Calculated properties

Within HSE06 (partly with r2SCAN force constants) + T-matrix and Boltzmann transport, C-site Sn in 3C-silicon carbide (charge +2, 2 unpaired electrons, no free-carrier scattering, 1e20 defects/cm³) (remark: the same calculation in r2SCAN missed its lab check on dopants that give free carriers; the defect's scattering is probably a little low; leaves out scattering by the defect's spin or reorientation; may not be converged in the phonon mesh; rough, as its electronic state depends on the k-points) is found to have a phonon thermal conductivity k_ph at 300 K for a Casimir length of 20 nm of 26.7 W/m·K, a phonon thermal conductivity k_ph at 300 K for a Casimir length of 100 nm of 51.6 W/m·K and a phonon thermal conductivity k_ph at 300 K for a Casimir length of 1000 nm of 75.2 W/m·K. O-site Si in beta-gallia (threefold (two tetrahedral Ga neighbors) O site, neutral, Si relaxed off the site, 1e20 defects/cm³, axes b < c < a) was studied in HSE06 (partly with r2SCAN force constants) + T-matrix and Boltzmann transport (remark: the same calculation in r2SCAN missed its lab check), where its a-axis phonon thermal conductivity at 300 K equals 10.1 W/m·K, its lattice thermal conductivity along the b axis at 300 K equals 15.3 W/m·K and its κ_ph (⊥ ab, T = 300 K) equals 13.6 W/m·K. Within PBEsol (partly with r2SCAN force constants) + T-matrix and Boltzmann transport, O-site H in α-aluminium oxide (R3̄c) (charge -2, 1 unpaired electron, H relaxed off the site, like an interstitial beside a vacancy, no free-carrier scattering, 1e20 defects/cm³) (remark: the same calculation in r2SCAN missed its lab check on dopants that give free carriers; the defect's scattering is probably a little low; leaves out scattering by the defect's spin or reorientation) is found to have a phonon thermal conductivity normal to the c-axis at 300 K of 23.1 W/m·K and a lattice thermal conductivity along the c axis at 300 K of 22.4 W/m·K. Within PBEsol (partly with r2SCAN force constants) + T-matrix and Boltzmann transport, interstitial Al in rutile GeO2 (P42/mnm) (charge +3, no free-carrier scattering, 1e20 defects/cm³) (remark: the same calculation in r2SCAN missed its lab check on dopants that give free carriers; the defect's scattering is probably a little low) is found to have a phonon thermal conductivity normal to the c-axis at 300 K of 21.5 W/m·K and a lattice thermal conductivity along the c axis at 300 K of 39.8 W/m·K. Within HSE06 (partly with r2SCAN force constants) + T-matrix and Boltzmann transport, Si-site Bi in beta-silicon nitride (charge -1, Bi relaxed off the site, like an interstitial beside a vacancy, no free-carrier scattering, 1e20 defects/cm³) (remark: the same calculation in r2SCAN missed its lab check on dopants that give free carriers; the defect's scattering is probably a little low; this method makes the pure crystal's conductivity far too high) is found to have a phonon thermal conductivity normal to the c-axis at 300 K of 39.5 W/m·K and a lattice thermal conductivity along the c axis at 300 K of 72.6 W/m·K. Within HSE06 (partly with r2SCAN force constants) + T-matrix and Boltzmann transport, B-site Mo in zinc-blende boron phosphide (F4̄3m) (neutral, 1 unpaired electron) (remark: the same calculation in r2SCAN missed its lab check; leaves out scattering by the defect's spin or reorientation; rough, as its electronic state depends on the k-points; the force constants are rough) is found to have a phononic thermal conductivity at 300 K with 1 × 10¹⁷ defects per cubic centimeter of 528 W/m·K, a lattice thermal conductivity at 300 K for a defect concentration of 1 × 10¹⁸ cm⁻³ of 485 W/m·K, a lattice thermal conductivity (LTC) with 1 × 10^19 defects/cm^3 at T = 300 K of 340 W/m·K and a lattice contribution to the thermal conductivity at 300 K with 1 × 10²⁰ defects per cm³ of 139 W/m·K. Ga-site W in cubic gallium(III) arsenide (neutral, 1 unpaired electron, 1e20 defects/cm³) was studied in HSE06 (partly with r2SCAN force constants) + T-matrix and Boltzmann transport (remark: the same calculation in r2SCAN missed its lab check; leaves out scattering by the defect's spin or reorientation; from a small supercell, whose images affect the defect strongly; the force constants are rough), where its phonon thermal conductivity k_ph at 300 K for a Casimir length of 20 nm equals 6.01 W/m·K, its phonon thermal conductivity k_ph at 300 K for a Casimir length of 100 nm equals 11.8 W/m·K and its phonon thermal conductivity k_ph at 300 K for a Casimir length of 1000 nm equals 20.0 W/m·K. In-site Zn in cubic indium sesquioxide (C2-symmetric In site, neutral, 1 unpaired electron) was studied in PBEsol (partly with r2SCAN force constants) + T-matrix and Boltzmann transport (remark: the same calculation in r2SCAN missed its lab check; leaves out scattering by the defect's spin or reorientation; the change in the bonds probably reaches beyond the atoms calculated; sensitive to a small gap between the defect's levels), where its phononic thermal conductivity at 300 K with 1 × 10¹⁷ defects per cubic centimeter equals 12.8 W/m·K, its lattice thermal conductivity at 300 K for a defect concentration of 1 × 10¹⁸ cm⁻³ equals 12.8 W/m·K, its lattice thermal conductivity (LTC) with 1 × 10^19 defects/cm^3 at T = 300 K equals 12.7 W/m·K, its lattice contribution to the thermal conductivity at 300 K with 1 × 10²⁰ defects per cm³ equals 11.8 W/m·K and its κ_lat(300 K) at a defect concentration of 1×10²¹ cm⁻³ equals 8.33 W/m·K. Within r2SCAN + T-matrix and Boltzmann transport, Al-site Ti in zinc-blende aluminum antimonide (charge -1, 2 unpaired electrons, no free-carrier scattering, 1e20 defects/cm³) (remark: this method missed its lab check on dopants that give free carriers; the defect's scattering is probably a little low; leaves out scattering by the defect's spin or reorientation) is found to have a phonon thermal conductivity k_ph at 300 K for a Casimir length of 20 nm of 4.76 W/m·K, a phonon thermal conductivity k_ph at 300 K for a Casimir length of 100 nm of 10.5 W/m·K and a phonon thermal conductivity k_ph at 300 K for a Casimir length of 1000 nm of 20.3 W/m·K. Within PBEsol (partly with r2SCAN force constants) + T-matrix and Boltzmann transport, B-site Ni in zinc-blende boron arsenide (charge +1, no free-carrier scattering) (remark: the same calculation in r2SCAN missed its lab check on dopants that give free carriers; rough, as it's largely extrapolated to long waves; rough, as its electronic state depends on the k-points; the force constants are rough; sensitive to a small gap between the defect's levels) is found to have a κ_lat(300 K) at a defect concentration of 1×10²¹ cm⁻³ of 24.5 W/m·K. A Cu interstitial in periclase (magnesia) (charge +2, 1 unpaired electron, no free-carrier scattering) was studied in r2SCAN + T-matrix and Boltzmann transport (remark: this method missed its lab check on dopants that give free carriers; the defect's scattering is probably a little low; leaves out scattering by the defect's spin or reorientation; may not be converged in the phonon mesh), where its phononic thermal conductivity at 300 K with 1 × 10¹⁷ defects per cubic centimeter equals 53.7 W/m·K, its lattice thermal conductivity at 300 K for a defect concentration of 1 × 10¹⁸ cm⁻³ equals 53.0 W/m·K, its lattice thermal conductivity (LTC) with 1 × 10^19 defects/cm^3 at T = 300 K equals 48.1 W/m·K, its lattice contribution to the thermal conductivity at 300 K with 1 × 10²⁰ defects per cm³ equals 29.9 W/m·K and its κ_lat(300 K) at a defect concentration of 1×10²¹ cm⁻³ equals 9.29 W/m·K. Within PBEsol (partly with r2SCAN force constants) + T-matrix and Boltzmann transport, Sb-site H in zinc-blende gallium antimonide (neutral, H relaxed off the site, like an interstitial beside a vacancy) (remark: the same calculation in r2SCAN missed its lab check; from a small supercell, whose images affect the defect strongly; the host's gap nearly or wholly closes in this functional; rough, as an atom is too loosely held to be harmonic) is found to have a phononic thermal conductivity at 300 K with 1 × 10¹⁷ defects per cubic centimeter of 29.5 W/m·K, a lattice thermal conductivity at 300 K for a defect concentration of 1 × 10¹⁸ cm⁻³ of 26.3 W/m·K, a lattice thermal conductivity (LTC) with 1 × 10^19 defects/cm^3 at T = 300 K of 17.1 W/m·K and a lattice contribution to the thermal conductivity at 300 K with 1 × 10²⁰ defects per cm³ of 6.93 W/m·K.